Simulation summary

crystal & space group & theory & remark & result \\
\hline
HfPbSi$_{2}$O$_{8}$ & I-4m2 & MACE-MPA-0 (machine-learned potential) & - & Voigt–Reuss–Hill shear modulus 76.85 GPa; modulus of elasticity (Hill average) 202.2 GPa; C$_{11}$ 310.2 GPa; C$_{12}$ 57.23 GPa; C$_{13}$ 133.6 GPa; C$_{33}$ 425.5 GPa \\
Cs2PbF6 & Fm-3m & GGA-PBE & - & Voigt–Reuss–Hill shear modulus 4.35 GPa; modulus of elasticity (Hill average) 11.61 GPa; C$_{11}$ 17.66 GPa; C$_{12}$ 8.70 GPa; C$_{44}$ 4.26 GPa \\
Sr$_{2}$ZrPbO$_{6}$ & P4/mmm & WC & - & Voigt–Reuss–Hill shear modulus 77.21 GPa; modulus of elasticity (Hill average) 195.9 GPa; C$_{11}$ 241.8 GPa; C$_{12}$ 116.2 GPa; C$_{13}$ 67.06 GPa \\
CuPt-ordered Al$_{0.5}$Ga$_{0.5}$As & - & SevenNet-0+D3(BJ) (machine-learned potential) & - & Voigt–Reuss–Hill shear modulus 30.38 GPa; modulus of elasticity (Hill average) 79.56 GPa \\
CsAu$_{3}$AsCl & P3m1 & PET-MAD-S 1.6+D3(BJ) (machine-learned potential) & doubtful: it relaxed to a cell whose proportions differ from the given one's by over 8% & Voigt–Reuss–Hill shear modulus 7.73 GPa; modulus of elasticity (Hill average) 20.64 GPa; C$_{11}$ 43.24 GPa; C$_{12}$ 22.06 GPa; C$_{13}$ 15.30 GPa; C$_{33}$ 18.84 GPa \\
Mg$_{2}$BePAs & P3m1 & PET-OMAD-S (machine-learned potential) & - & Voigt–Reuss–Hill shear modulus 29.37 GPa; modulus of elasticity (Hill average) 76.77 GPa; C$_{11}$ 122.2 GPa; C$_{12}$ 38.70 GPa; C$_{13}$ 52.25 GPa; C$_{33}$ 75.98 GPa \\
TiPdSi & F-43m & GGA-PBEsol & - & Voigt–Reuss–Hill shear modulus 62.86 GPa; modulus of elasticity (Hill average) 166.7 GPa; C$_{11}$ 211.7 GPa; C$_{12}$ 133.3 GPa; C$_{44}$ 86.26 GPa \\
Ga3SbAs2 & P3m1 & GGA-PBE & - & Voigt–Reuss–Hill shear modulus 32.78 GPa; modulus of elasticity (Hill average) 81.60 GPa; C$_{11}$ 99.17 GPa; C$_{12}$ 34.01 GPa; C$_{13}$ 24.82 GPa; C$_{33}$ 114.1 GPa \\
ordered SnSe$_{0.5}$S$_{1.5}$ & R-3m & WC & - & Voigt–Reuss–Hill shear modulus 24.59 GPa; modulus of elasticity (Hill average) 60.74 GPa; C$_{11}$ 70.45 GPa; C$_{12}$ 20.29 GPa; C$_{13}$ 19.77 GPa \\
ZrMoN$_{2}$ & R-3m & PET-OMAD-S (machine-learned potential) & - & Voigt–Reuss–Hill shear modulus 83.36 GPa; modulus of elasticity (Hill average) 227.6 GPa; C$_{11}$ 386.8 GPa; C$_{12}$ 264.9 GPa; C$_{13}$ 207.6 GPa; C$_{33}$ 405.3 GPa \\
In$_{3}$PAs$_{2}$ & Imm2 & DFT-LDA & - & Voigt–Reuss–Hill shear modulus 29.78 GPa; modulus of elasticity (Hill average) 77.16 GPa; Poisson's ratio from the Hill-averaged bulk and shear moduli 0.296; empirical Vickers hardness estimate 4.496 GPa; polycrystalline P-wave velocity 4.342 km s⁻¹; aggregate shear-wave velocity V$_{S}$ 2.338 km s⁻¹ \\
HfNbC2 & P-6m2 & MACE-MPA-0 (machine-learned potential) & - & Voigt–Reuss–Hill shear modulus 132.0 GPa; modulus of elasticity (Hill average) 341.4 GPa; C$_{11}$ 458.0 GPa; C$_{12}$ 160.2 GPa; C$_{13}$ 180.3 GPa; C$_{33}$ 521.5 GPa \\